Relaxed structures from a DFT study of these cases:
- H2 adsorbed on amorphous HfO2 with 6.7 OH per nm², carrying the product of Ru(dmbd)(CO)3 → Ru(dmbd)(CO)2* + CO
- the reaction Ru(dmbd)(CO)2* + H2 → Ru(dmbd)(CO)2(H2) (which leaves the surface) on amorphous HfO2 with 6.7 OH per nm², carrying the product of Ru(dmbd)(CO)3 → Ru(dmbd)(CO)2* + CO
- the reaction Ru(dmbd)(CO)2* + H2 → Ru(dmbd)(CO)(H2)* + CO on amorphous HfO2 with 6.7 OH per nm², carrying the product of Ru(dmbd)(CO)3 → Ru(dmbd)(CO)2* + CO
- the reaction Ru(dmbd)(CO)2* + H2 → RuH(CO)2(dmbd·H)* on amorphous HfO2 with 6.7 OH per nm², carrying the product of Ru(dmbd)(CO)3 → Ru(dmbd)(CO)2* + CO

They can include metastable forms and reference structures, such as a clean host or a free molecule. Learned potentials proposed many of the starting structures, and made any amorphous part.

A slab (C8H24Hf28O65Ru), relaxed in r2SCAN+rVV10 with the first 49 atoms held:
126
Lattice="11.0452 0 0 -0.3012 10.8186 0 0 0 30" pbc="T T F"
H 3.936 6.808 6
O 4.146 7.474 6.655
H 0.503 1.544 7.021
H 2.618 3.776 7.006
O 1.034 0.885 7.479
O 1.971 3.436 7.627
H 6.892 8.544 7.691
O 1.544 9.102 7.87
O 9.528 8.735 8.066
Hf 3.057 7.979 8.209
H 4.377 10.627 8.22
O 2.018 6.307 8.3
O 4.565 9.685 8.312
O 6.901 8.256 8.61
Hf -0.088 9.996 8.558
O 10.165 4.413 8.75
Hf 2.333 1.742 8.914
O 4.261 1.958 8.916
Hf 1.026 4.792 8.981
H 6.879 6.044 8.958
O 9.872 0.572 9.287
O 6.962 5.309 9.578
O 7.57 2.533 9.751
Hf 8.725 8.243 9.782
O 1.72 0.124 9.932
Hf 5.617 9.168 10.042
O 1.548 3.061 10.13
Hf 8.717 4.309 10.109
O 3.958 7.954 10.117
Hf 5.618 2.347 10.356
O 9.403 6.454 10.39
O 10.53 9.066 10.431
O 5.564 0.263 10.567
Hf 8.797 1.012 10.78
O 7.66 9.826 10.836
O 0.983 5.385 10.872
O 5.046 4.194 10.951
O 6.887 7.56 10.973
O 9.74 2.813 11.216
Hf 6.206 5.764 11.69
O 1.466 8.172 11.661
Hf 0.732 10.249 11.7
Hf -0.152 6.857 11.828
Hf 0.517 3.438 11.92
O 7.726 4.499 11.956
O 4.279 2.08 12.061
O 6.846 1.814 12.203
Hf 3.387 7.977 12.179
O 5.192 9.052 12.168
O 9.968 0.169 12.246
O 0.994 1.485 12.336
O 4.181 6.114 12.339
O 2.795 10.176 12.542
Hf 5.167 0.296 12.634
O 10.294 5.044 12.596
Hf 7.389 8.713 12.749
Hf 4.032 3.985 12.785
O 9.406 8.1 12.796
O 2.083 3.924 13.16
O 6.745 6.893 13.465
O 6.694 10.462 13.516
Hf 7.486 3.126 13.61
O 5.785 4.249 13.616
O 0.452 9.903 13.72
O 0.383 6.876 13.923
Hf 10.781 1.069 13.974
O -0.078 3.158 14.206
O 3.017 8.117 14.243
O 8.849 1.721 14.257
O 4.423 0.143 14.52
Hf 10.219 5.149 14.582
Hf 2.239 10.088 14.747
O 8.275 4.699 14.79
Hf 10.158 8.594 14.761
H 5.813 4.852 14.93
O 7.948 8.766 14.853
O 3.218 5.246 15.043
O 1.549 1.237 15.07
O 6.568 1.854 15.135
O 3.881 2.851 15.134
Hf 1.85 3.328 15.137
Hf 7.926 0.135 15.19
O 9.645 10.528 15.341
Hf 7.416 6.698 15.358
Hf 1.912 6.817 15.369
O 9.45 6.829 15.613
O 0.752 5.041 15.813
O 5.894 5.312 15.845
O 1.001 8.636 15.853
Hf 4.871 1.384 16.034
H 5.923 9.487 16.637
O 6.039 10.467 16.578
O 3.052 10.761 16.71
Hf 4.181 4.771 16.81
O 6.519 7.703 16.871
O 2.414 3.561 17.211
O 2.915 6.506 17.192
H 2.671 0.114 17.367
H 5.944 7.173 17.447
O 5.058 2.925 17.516
H 1.715 4.073 17.635
O 8.999 2.72 17.71
C 8.443 1.711 17.822
O 9.646 8.972 17.824
C 8.779 9.728 17.875
H 3.069 6.99 18.006
H 5.793 2.885 18.135
Ru 7.662 0.073 18.308
O 4.943 5.688 18.464
H 4.217 9.455 18.513
H 4.946 0.964 19.048
H 5.658 5.274 18.953
H 5.093 8.138 19.323
C 4.739 9.162 19.429
C 5.91 0.729 19.488
H 7.073 7.656 19.705
C 5.823 10.146 19.747
H 6.226 1.461 20.226
H 4 9.181 20.238
C 7.109 9.765 20.194
C 8.367 0.031 20.32
H 8.584 8.23 20.415
C 7.5 8.337 20.44
H 9.092 10.556 20.513
H 8.079 0.935 20.848
H 7.159 8.026 21.432

A slab (C8H26Hf28O65Ru), relaxed in r2SCAN+rVV10 with the first 49 atoms held:
128
Lattice="11.0452 0 0 -0.3012 10.8186 0 0 0 30" pbc="T T F"
H 3.936 6.808 6
O 4.146 7.474 6.655
H 0.503 1.544 7.021
H 2.618 3.776 7.006
O 1.034 0.885 7.479
O 1.971 3.436 7.627
H 6.892 8.544 7.691
O 1.544 9.102 7.87
O 9.528 8.735 8.066
Hf 3.057 7.979 8.209
H 4.377 10.627 8.22
O 2.018 6.307 8.3
O 4.565 9.685 8.312
O 6.901 8.256 8.61
Hf -0.088 9.996 8.558
O 10.165 4.413 8.75
Hf 2.333 1.742 8.914
O 4.261 1.958 8.916
Hf 1.026 4.792 8.981
H 6.879 6.044 8.958
O 9.872 0.572 9.287
O 6.962 5.309 9.578
O 7.57 2.533 9.751
Hf 8.725 8.243 9.782
O 1.72 0.124 9.932
Hf 5.617 9.168 10.042
O 1.548 3.061 10.13
Hf 8.717 4.309 10.109
O 3.958 7.954 10.117
Hf 5.618 2.347 10.356
O 9.403 6.454 10.39
O 10.53 9.066 10.431
O 5.564 0.263 10.567
Hf 8.797 1.012 10.78
O 7.66 9.826 10.836
O 0.983 5.385 10.872
O 5.046 4.194 10.951
O 6.887 7.56 10.973
O 9.74 2.813 11.216
Hf 6.206 5.764 11.69
O 1.466 8.172 11.661
Hf 0.732 10.249 11.7
Hf -0.152 6.857 11.828
Hf 0.517 3.438 11.92
O 7.726 4.499 11.956
O 4.279 2.08 12.061
O 6.846 1.814 12.203
Hf 3.387 7.977 12.179
O 5.192 9.052 12.168
O 9.972 0.171 12.244
O 0.999 1.489 12.339
O 4.183 6.117 12.344
O 2.793 10.178 12.542
Hf 5.17 0.296 12.632
O 10.292 5.047 12.597
Hf 7.39 8.714 12.749
Hf 4.036 3.973 12.8
O 9.407 8.104 12.797
O 2.078 3.961 13.156
O 6.749 6.897 13.468
O 6.697 10.465 13.516
Hf 7.488 3.134 13.605
O 5.795 4.269 13.615
O 0.451 9.905 13.721
O 0.382 6.878 13.925
Hf 10.779 1.071 13.972
O -0.075 3.159 14.198
O 3.011 8.119 14.244
O 8.849 1.725 14.258
O 4.436 0.115 14.519
Hf 10.22 5.15 14.584
Hf 2.24 10.084 14.746
O 8.278 4.7 14.794
Hf 10.156 8.599 14.762
H 5.817 4.856 14.938
O 7.951 8.772 14.855
O 3.872 2.835 15.015
O 1.541 1.24 15.073
O 6.563 1.865 15.125
Hf 1.851 3.329 15.12
O 3.228 5.263 15.067
Hf 7.923 0.143 15.192
O 9.646 10.534 15.344
Hf 7.419 6.706 15.361
Hf 1.905 6.821 15.371
O 9.453 6.831 15.612
O 0.757 5.035 15.814
O 5.899 5.316 15.855
O 1 8.643 15.856
Hf 4.847 1.41 15.994
H 5.897 9.529 16.645
O 6.031 10.505 16.587
O 3.044 10.795 16.703
Hf 4.185 4.824 16.831
O 6.526 7.714 16.872
O 2.464 3.536 17.184
O 2.893 6.53 17.21
H 2.652 0.18 17.34
O 5.07 2.961 17.475
H 5.961 7.19 17.465
H 0.545 0.619 17.589
H 1.752 4.003 17.639
O 9.057 2.716 17.682
C 8.486 1.715 17.799
O 9.61 8.93 17.799
C 8.762 9.708 17.858
H 5.901 2.944 17.962
H 3.028 7.031 18.017
Ru 7.683 0.093 18.301
H 0.672 0.812 18.299
O 4.944 5.744 18.48
H 4.196 9.58 18.554
H 5.645 5.317 18.979
H 5.01 1.073 19.059
H 5.064 8.235 19.321
C 5.967 0.807 19.498
C 4.731 9.263 19.452
H 6.994 7.687 19.761
C 5.842 10.22 19.761
H 6.316 1.534 20.225
C 7.123 9.805 20.196
C 8.412 0.047 20.302
H 4.01 9.28 20.278
H 8.557 8.227 20.379
C 7.48 8.372 20.456
H 9.131 10.543 20.483
H 8.156 0.96 20.83
H 7.18 8.096 21.471

A slab (C8H24Hf28O65Ru), relaxed in r2SCAN+rVV10 with the first 49 atoms held:
126
Lattice="11.0452 0 0 -0.3012 10.8186 0 0 0 30" pbc="T T F"
H 3.936 6.808 6
O 4.146 7.474 6.655
H 0.503 1.544 7.021
H 2.618 3.776 7.006
O 1.034 0.885 7.479
O 1.971 3.436 7.627
H 6.892 8.544 7.691
O 1.544 9.102 7.87
O 9.528 8.735 8.066
Hf 3.057 7.979 8.209
H 4.377 10.627 8.22
O 2.018 6.307 8.3
O 4.565 9.685 8.312
O 6.901 8.256 8.61
Hf -0.088 9.996 8.558
O 10.165 4.413 8.75
Hf 2.333 1.742 8.914
O 4.261 1.958 8.916
Hf 1.026 4.792 8.981
H 6.879 6.044 8.958
O 9.872 0.572 9.287
O 6.962 5.309 9.578
O 7.57 2.533 9.751
Hf 8.725 8.243 9.782
O 1.72 0.124 9.932
Hf 5.617 9.168 10.042
O 1.548 3.061 10.13
Hf 8.717 4.309 10.109
O 3.958 7.954 10.117
Hf 5.618 2.347 10.356
O 9.403 6.454 10.39
O 10.53 9.066 10.431
O 5.564 0.263 10.567
Hf 8.797 1.012 10.78
O 7.66 9.826 10.836
O 0.983 5.385 10.872
O 5.046 4.194 10.951
O 6.887 7.56 10.973
O 9.74 2.813 11.216
Hf 6.206 5.764 11.69
O 1.466 8.172 11.661
Hf 0.732 10.249 11.7
Hf -0.152 6.857 11.828
Hf 0.517 3.438 11.92
O 7.726 4.499 11.956
O 4.279 2.08 12.061
O 6.846 1.814 12.203
Hf 3.387 7.977 12.179
O 5.192 9.052 12.168
O 9.968 0.168 12.246
O 0.993 1.485 12.336
O 4.181 6.114 12.338
O 2.796 10.176 12.542
Hf 5.165 0.296 12.635
O 10.294 5.044 12.596
Hf 7.389 8.712 12.748
Hf 4.031 3.986 12.784
O 9.406 8.1 12.796
O 2.083 3.921 13.16
O 6.744 6.893 13.465
O 6.693 10.462 13.516
Hf 7.486 3.126 13.61
O 5.784 4.247 13.616
O 0.452 9.902 13.72
O 0.384 6.876 13.923
Hf 10.781 1.069 13.974
O -0.078 3.157 14.206
O 3.018 8.117 14.243
O 8.849 1.72 14.256
O 4.423 0.146 14.521
Hf 10.219 5.149 14.582
Hf 2.239 10.087 14.747
O 8.275 4.698 14.79
Hf 10.159 8.594 14.761
H 5.813 4.852 14.929
O 7.948 8.766 14.852
O 3.217 5.243 15.04
O 1.55 1.236 15.07
O 6.57 1.853 15.138
O 3.882 2.852 15.146
Hf 1.85 3.327 15.139
Hf 7.926 0.134 15.189
O 9.646 10.527 15.341
Hf 7.415 6.698 15.357
Hf 1.913 6.815 15.369
O 9.45 6.828 15.612
O 0.751 5.042 15.813
O 5.893 5.312 15.844
O 1.002 8.635 15.853
Hf 4.874 1.381 16.039
H 5.927 9.482 16.636
O 6.041 10.464 16.579
O 3.053 10.758 16.71
Hf 4.182 4.765 16.808
O 6.517 7.704 16.869
O 2.409 3.563 17.213
O 2.917 6.502 17.191
H 2.675 0.105 17.371
H 5.941 7.174 17.445
O 5.058 2.921 17.52
H 1.711 4.079 17.634
O 9.019 2.702 17.713
C 8.453 1.699 17.826
O 9.643 8.96 17.819
C 8.777 9.719 17.873
H 3.073 6.986 18.005
H 5.784 2.881 18.148
Ru 7.663 0.064 18.31
O 4.943 5.681 18.463
H 4.222 9.445 18.502
H 5.661 5.269 18.948
H 4.946 0.955 19.044
H 5.087 8.129 19.323
C 4.736 9.154 19.422
C 5.91 0.72 19.486
H 7.062 7.642 19.713
C 5.82 10.136 19.745
H 6.222 1.45 20.227
H 3.991 9.178 20.225
C 7.105 9.754 20.194
C 8.364 0.02 20.323
H 8.58 8.217 20.408
C 7.496 8.327 20.442
H 9.088 10.543 20.518
H 8.075 0.922 20.852
H 7.163 8.02 21.438

A slab (C8H26Hf28O65Ru), relaxed in r2SCAN+rVV10 with the first 49 atoms held:
128
Lattice="11.0452 0 0 -0.3012 10.8186 0 0 0 30" pbc="T T F"
H 3.936 6.808 6
O 4.146 7.474 6.655
H 0.503 1.544 7.021
H 2.618 3.776 7.006
O 1.034 0.885 7.479
O 1.971 3.436 7.627
H 6.892 8.544 7.691
O 1.544 9.102 7.87
O 9.528 8.735 8.066
Hf 3.057 7.979 8.209
H 4.377 10.627 8.22
O 2.018 6.307 8.3
O 4.565 9.685 8.312
O 6.901 8.256 8.61
Hf -0.088 9.996 8.558
O 10.165 4.413 8.75
Hf 2.333 1.742 8.914
O 4.261 1.958 8.916
Hf 1.026 4.792 8.981
H 6.879 6.044 8.958
O 9.872 0.572 9.287
O 6.962 5.309 9.578
O 7.57 2.533 9.751
Hf 8.725 8.243 9.782
O 1.72 0.124 9.932
Hf 5.617 9.168 10.042
O 1.548 3.061 10.13
Hf 8.717 4.309 10.109
O 3.958 7.954 10.117
Hf 5.618 2.347 10.356
O 9.403 6.454 10.39
O 10.53 9.066 10.431
O 5.564 0.263 10.567
Hf 8.797 1.012 10.78
O 7.66 9.826 10.836
O 0.983 5.385 10.872
O 5.046 4.194 10.951
O 6.887 7.56 10.973
O 9.74 2.813 11.216
Hf 6.206 5.764 11.69
O 1.466 8.172 11.661
Hf 0.732 10.249 11.7
Hf -0.152 6.857 11.828
Hf 0.517 3.438 11.92
O 7.726 4.499 11.956
O 4.279 2.08 12.061
O 6.846 1.814 12.203
Hf 3.387 7.977 12.179
O 5.192 9.052 12.168
O 9.979 0.174 12.239
O 1.007 1.491 12.342
O 4.184 6.123 12.346
Hf 5.172 0.297 12.632
O 10.287 5.049 12.6
O 2.794 10.184 12.553
Hf 4.038 3.962 12.812
O 9.406 8.108 12.798
Hf 7.385 8.715 12.753
O 2.072 4.002 13.151
O 6.753 6.903 13.473
O 6.696 10.468 13.527
Hf 7.488 3.144 13.597
O 5.803 4.296 13.614
O 0.452 9.905 13.72
O 0.381 6.875 13.927
Hf 10.777 1.069 13.972
O -0.072 3.156 14.178
O 3.005 8.113 14.245
O 8.842 1.723 14.259
O 4.47 0.07 14.535
Hf 10.223 5.144 14.588
Hf 2.242 10.075 14.744
O 8.282 4.696 14.808
Hf 10.152 8.602 14.755
O 3.855 2.809 14.869
H 5.819 4.872 14.945
O 7.946 8.778 14.862
O 1.536 1.242 15.076
O 6.542 1.893 15.1
Hf 1.853 3.324 15.095
O 3.244 5.274 15.096
Hf 7.916 0.159 15.203
O 9.638 10.53 15.332
Hf 7.428 6.721 15.371
Hf 1.896 6.82 15.371
O 9.462 6.832 15.614
O 0.771 5.016 15.811
Hf 4.811 1.444 15.949
O 5.907 5.327 15.867
O 0.998 8.643 15.855
O 6.091 10.723 16.743
O 3.041 10.803 16.683
Hf 4.192 4.883 16.855
O 6.581 7.713 16.905
H 5.924 9.768 16.871
O 9.683 2.69 17.181
O 2.576 3.459 17.153
O 2.859 6.549 17.227
H 2.662 0.165 17.339
O 5.18 3.022 17.402
C 8.966 1.83 17.469
H 6.138 3.138 17.453
H 6.032 7.199 17.519
H 1.863 3.796 17.709
O 9.56 8.896 17.879
C 8.818 9.774 17.927
H 2.976 7.056 18.033
Ru 8.042 0.439 18.328
O 4.919 5.798 18.512
H 4.532 10.285 18.768
H 5.604 5.38 19.039
H 4.578 1.189 19.088
H 5.738 8.636 19.173
H 9.202 0.734 19.331
C 4.993 0.264 19.489
H 6.298 2.554 19.558
C 6.972 1.756 19.844
C 6.429 0.452 19.893
H 7.181 8.025 19.957
C 6.377 8.759 20.042
C 6.955 10.146 20.181
H 4.423 0.003 20.388
H 7.794 2.052 20.48
H 5.791 8.5 20.933
H 8.87 9.588 21.022
C 8.005 10.204 21.271
H 8.655 0.394 21.48
H 7.57 9.797 22.193

A slab (C8H26Hf28O65Ru), relaxed in r2SCAN+rVV10 with the first 49 atoms held:
128
Lattice="11.0452 0 0 -0.3012 10.8186 0 0 0 30" pbc="T T F"
H 3.936 6.808 6
O 4.146 7.474 6.655
H 0.503 1.544 7.021
H 2.618 3.776 7.006
O 1.034 0.885 7.479
O 1.971 3.436 7.627
H 6.892 8.544 7.691
O 1.544 9.102 7.87
O 9.528 8.735 8.066
Hf 3.057 7.979 8.209
H 4.377 10.627 8.22
O 2.018 6.307 8.3
O 4.565 9.685 8.312
O 6.901 8.256 8.61
Hf -0.088 9.996 8.558
O 10.165 4.413 8.75
Hf 2.333 1.742 8.914
O 4.261 1.958 8.916
Hf 1.026 4.792 8.981
H 6.879 6.044 8.958
O 9.872 0.572 9.287
O 6.962 5.309 9.578
O 7.57 2.533 9.751
Hf 8.725 8.243 9.782
O 1.72 0.124 9.932
Hf 5.617 9.168 10.042
O 1.548 3.061 10.13
Hf 8.717 4.309 10.109
O 3.958 7.954 10.117
Hf 5.618 2.347 10.356
O 9.403 6.454 10.39
O 10.53 9.066 10.431
O 5.564 0.263 10.567
Hf 8.797 1.012 10.78
O 7.66 9.826 10.836
O 0.983 5.385 10.872
O 5.046 4.194 10.951
O 6.887 7.56 10.973
O 9.74 2.813 11.216
Hf 6.206 5.764 11.69
O 1.466 8.172 11.661
Hf 0.732 10.249 11.7
Hf -0.152 6.857 11.828
Hf 0.517 3.438 11.92
O 7.726 4.499 11.956
O 4.279 2.08 12.061
O 6.846 1.814 12.203
Hf 3.387 7.977 12.179
O 5.192 9.052 12.168
O 9.968 0.168 12.246
O 0.994 1.486 12.337
O 4.181 6.115 12.34
O 2.795 10.176 12.542
Hf 5.167 0.296 12.634
O 10.294 5.045 12.596
Hf 7.389 8.713 12.748
Hf 4.033 3.983 12.788
O 9.406 8.101 12.797
O 2.082 3.93 13.159
O 6.746 6.894 13.466
O 6.695 10.463 13.517
Hf 7.486 3.127 13.609
O 5.787 4.253 13.616
O 0.451 9.903 13.721
O 0.383 6.877 13.924
Hf 10.779 1.069 13.972
O -0.078 3.157 14.205
O 3.015 8.118 14.244
O 8.848 1.72 14.257
O 4.426 0.139 14.519
Hf 10.219 5.149 14.582
Hf 2.24 10.086 14.746
O 8.275 4.698 14.791
Hf 10.158 8.595 14.762
H 5.815 4.851 14.931
O 7.95 8.768 14.854
O 3.219 5.25 15.045
O 1.547 1.237 15.07
O 6.568 1.856 15.135
O 3.879 2.85 15.112
Hf 1.849 3.328 15.134
Hf 7.925 0.136 15.191
O 9.648 10.531 15.347
Hf 7.416 6.699 15.358
Hf 1.911 6.818 15.37
O 9.45 6.828 15.611
O 0.752 5.039 15.813
O 5.895 5.311 15.847
O 1 8.638 15.854
Hf 4.865 1.388 16.027
H 5.912 9.495 16.635
O 6.034 10.475 16.579
O 3.05 10.771 16.708
Hf 4.182 4.78 16.811
O 6.517 7.705 16.869
O 2.426 3.553 17.205
O 2.911 6.509 17.195
H 2.664 0.137 17.357
H 5.945 7.175 17.448
O 5.064 2.932 17.508
H 0.538 0.631 17.584
H 1.724 4.049 17.643
O 9.013 2.705 17.713
C 8.456 1.697 17.823
O 9.615 8.928 17.804
C 8.762 9.699 17.863
H 3.061 6.996 18.008
H 5.831 2.904 18.088
Ru 7.665 0.063 18.306
H 0.644 0.808 18.301
O 4.942 5.697 18.466
H 4.2 9.49 18.529
H 5.65 5.278 18.96
H 4.966 0.991 19.056
H 5.073 8.159 19.316
C 4.728 9.184 19.435
C 5.928 0.741 19.495
H 7.041 7.649 19.708
C 5.824 10.156 19.753
H 6.261 1.47 20.227
C 7.108 9.758 20.193
C 8.38 0.013 20.313
H 3.998 9.201 20.252
H 8.565 8.205 20.404
C 7.483 8.327 20.438
H 9.103 10.524 20.499
H 8.107 0.919 20.844
H 7.145 8.022 21.433

A slab (C8H26Hf28O65Ru), relaxed in r2SCAN+rVV10 with the first 49 atoms held:
128
Lattice="11.0452 0 0 -0.3012 10.8186 0 0 0 30" pbc="T T F"
H 3.936 6.808 6
O 4.146 7.474 6.655
H 0.503 1.544 7.021
H 2.618 3.776 7.006
O 1.034 0.885 7.479
O 1.971 3.436 7.627
H 6.892 8.544 7.691
O 1.544 9.102 7.87
O 9.528 8.735 8.066
Hf 3.057 7.979 8.209
H 4.377 10.627 8.22
O 2.018 6.307 8.3
O 4.565 9.685 8.312
O 6.901 8.256 8.61
Hf -0.088 9.996 8.558
O 10.165 4.413 8.75
Hf 2.333 1.742 8.914
O 4.261 1.958 8.916
Hf 1.026 4.792 8.981
H 6.879 6.044 8.958
O 9.872 0.572 9.287
O 6.962 5.309 9.578
O 7.57 2.533 9.751
Hf 8.725 8.243 9.782
O 1.72 0.124 9.932
Hf 5.617 9.168 10.042
O 1.548 3.061 10.13
Hf 8.717 4.309 10.109
O 3.958 7.954 10.117
Hf 5.618 2.347 10.356
O 9.403 6.454 10.39
O 10.53 9.066 10.431
O 5.564 0.263 10.567
Hf 8.797 1.012 10.78
O 7.66 9.826 10.836
O 0.983 5.385 10.872
O 5.046 4.194 10.951
O 6.887 7.56 10.973
O 9.74 2.813 11.216
Hf 6.206 5.764 11.69
O 1.466 8.172 11.661
Hf 0.732 10.249 11.7
Hf -0.152 6.857 11.828
Hf 0.517 3.438 11.92
O 7.726 4.499 11.956
O 4.279 2.08 12.061
O 6.846 1.814 12.203
Hf 3.387 7.977 12.179
O 5.192 9.052 12.168
O 9.975 0.173 12.243
O 1.003 1.491 12.34
O 4.186 6.12 12.347
O 2.794 10.181 12.545
Hf 5.169 0.294 12.631
O 10.289 5.047 12.597
Hf 4.037 3.968 12.802
O 9.408 8.108 12.794
Hf 7.389 8.713 12.751
O 2.076 3.975 13.154
O 6.758 6.894 13.473
O 6.697 10.466 13.515
Hf 7.489 3.138 13.602
O 5.797 4.277 13.613
O 0.453 9.908 13.721
O 0.383 6.879 13.923
Hf 10.779 1.072 13.973
O -0.074 3.161 14.194
O 3.01 8.119 14.245
O 8.848 1.728 14.256
O 4.444 0.103 14.524
Hf 10.219 5.152 14.583
Hf 2.239 10.085 14.747
O 8.279 4.696 14.805
Hf 10.153 8.604 14.757
H 5.807 4.867 14.931
O 7.949 8.775 14.855
O 3.868 2.829 14.971
O 1.542 1.244 15.075
O 6.562 1.874 15.123
Hf 1.851 3.332 15.112
O 3.226 5.267 15.078
Hf 7.921 0.147 15.189
O 9.642 10.535 15.338
Hf 7.417 6.71 15.371
Hf 1.9 6.825 15.369
O 9.454 6.837 15.601
O 0.754 5.032 15.815
O 5.889 5.326 15.85
O 1 8.646 15.854
Hf 4.839 1.425 15.978
O 6.039 10.53 16.602
H 5.902 9.553 16.656
O 3.04 10.812 16.705
Hf 4.183 4.847 16.839
O 6.496 7.748 16.851
O 2.486 3.523 17.176
O 2.878 6.54 17.216
H 2.643 0.213 17.33
O 5.084 2.981 17.461
H 5.937 7.229 17.452
H 1.771 3.97 17.648
O 9.218 2.639 17.654
H 8.159 5.112 17.677
C 8.587 1.676 17.786
O 9.621 8.906 17.785
C 8.777 9.689 17.846
H 5.958 2.986 17.867
H 8.074 5.786 17.991
H 3.009 7.049 18.019
Ru 7.722 0.093 18.3
O 4.942 5.777 18.482
H 4.193 9.68 18.587
H 5.646 5.347 18.975
H 5.087 1.153 19.086
H 5.046 8.303 19.314
C 6.036 0.853 19.519
C 4.737 9.335 19.47
H 6.941 7.697 19.767
C 5.874 10.263 19.777
H 6.424 1.57 20.235
C 7.147 9.81 20.195
C 8.468 0.021 20.295
H 8.536 8.188 20.349
H 4.032 9.351 20.309
C 7.465 8.366 20.448
H 9.179 10.488 20.466
H 8.244 0.941 20.825
H 7.179 8.1 21.471

A slab (C8H24Hf28O65Ru), relaxed in r2SCAN+rVV10 with the first 49 atoms held:
126
Lattice="11.0452 0 0 -0.3012 10.8186 0 0 0 30" pbc="T T F"
H 3.936 6.808 6
O 4.146 7.474 6.655
H 0.503 1.544 7.021
H 2.618 3.776 7.006
O 1.034 0.885 7.479
O 1.971 3.436 7.627
H 6.892 8.544 7.691
O 1.544 9.102 7.87
O 9.528 8.735 8.066
Hf 3.057 7.979 8.209
H 4.377 10.627 8.22
O 2.018 6.307 8.3
O 4.565 9.685 8.312
O 6.901 8.256 8.61
Hf -0.088 9.996 8.558
O 10.165 4.413 8.75
Hf 2.333 1.742 8.914
O 4.261 1.958 8.916
Hf 1.026 4.792 8.981
H 6.879 6.044 8.958
O 9.872 0.572 9.287
O 6.962 5.309 9.578
O 7.57 2.533 9.751
Hf 8.725 8.243 9.782
O 1.72 0.124 9.932
Hf 5.617 9.168 10.042
O 1.548 3.061 10.13
Hf 8.717 4.309 10.109
O 3.958 7.954 10.117
Hf 5.618 2.347 10.356
O 9.403 6.454 10.39
O 10.53 9.066 10.431
O 5.564 0.263 10.567
Hf 8.797 1.012 10.78
O 7.66 9.826 10.836
O 0.983 5.385 10.872
O 5.046 4.194 10.951
O 6.887 7.56 10.973
O 9.74 2.813 11.216
Hf 6.206 5.764 11.69
O 1.466 8.172 11.661
Hf 0.732 10.249 11.7
Hf -0.152 6.857 11.828
Hf 0.517 3.438 11.92
O 7.726 4.499 11.956
O 4.279 2.08 12.061
O 6.846 1.814 12.203
Hf 3.387 7.977 12.179
O 5.192 9.052 12.168
O 9.973 0.172 12.243
O 1.001 1.49 12.34
O 4.184 6.118 12.344
O 2.793 10.18 12.544
Hf 5.169 0.295 12.632
O 10.291 5.047 12.598
Hf 7.389 8.714 12.749
Hf 4.037 3.971 12.802
O 9.407 8.104 12.797
O 2.078 3.968 13.155
O 6.75 6.897 13.469
O 6.697 10.466 13.515
Hf 7.489 3.136 13.603
O 5.797 4.272 13.616
O 0.451 9.905 13.721
O 0.382 6.878 13.926
Hf 10.779 1.071 13.973
O -0.074 3.16 14.196
O 3.011 8.118 14.244
O 8.849 1.727 14.259
O 4.44 0.107 14.522
Hf 10.221 5.15 14.584
Hf 2.238 10.084 14.747
O 8.279 4.701 14.796
Hf 10.155 8.6 14.761
H 5.818 4.856 14.941
O 7.949 8.771 14.855
O 3.87 2.83 14.989
O 1.542 1.241 15.074
O 6.562 1.869 15.124
Hf 1.852 3.329 15.115
O 3.232 5.265 15.073
Hf 7.922 0.144 15.191
O 9.643 10.533 15.337
Hf 7.42 6.707 15.362
Hf 1.905 6.822 15.37
O 9.454 6.832 15.613
O 0.759 5.032 15.814
O 5.901 5.317 15.858
O 1.002 8.643 15.855
Hf 4.843 1.417 15.985
O 6.035 10.517 16.595
H 5.897 9.543 16.653
O 3.042 10.801 16.705
Hf 4.186 4.835 16.836
O 6.533 7.713 16.878
O 2.478 3.528 17.18
O 2.889 6.536 17.212
H 2.649 0.191 17.339
O 5.079 2.97 17.468
H 5.968 7.19 17.471
H 1.766 3.985 17.644
O 9.101 2.705 17.682
C 8.518 1.713 17.802
O 9.637 8.947 17.796
H 5.94 2.967 17.9
C 8.783 9.718 17.852
H 3.02 7.039 18.018
Ru 7.702 0.097 18.301
O 4.942 5.756 18.486
H 4.198 9.615 18.566
H 5.632 5.323 18.995
H 5.042 1.101 19.07
H 5.068 8.257 19.307
C 5.995 0.821 19.507
C 4.741 9.284 19.455
H 7.007 7.695 19.723
C 5.859 10.233 19.765
H 6.361 1.545 20.228
C 7.138 9.804 20.193
C 8.437 0.035 20.3
H 4.03 9.294 20.288
H 8.559 8.215 20.384
C 7.481 8.365 20.439
H 9.154 10.521 20.478
H 8.193 0.95 20.831
H 7.156 8.075 21.443
